crystal; space group; method; ε′(633 nm); imaginary part of the relative permittivity at 633 nm
Rb₃SnSb₃; Cm, monoclinic; r²SCAN+rVV10; 12; 5.7
LaRhIr₂Ga₄; R-3m, rhombohedral; r²SCAN; 0.57; 16
TaNi4Pt; F-43m; r²SCAN; -4.5; 26
PdAg; Pmmn, orthorhombic; r²SCAN; -6.0; 18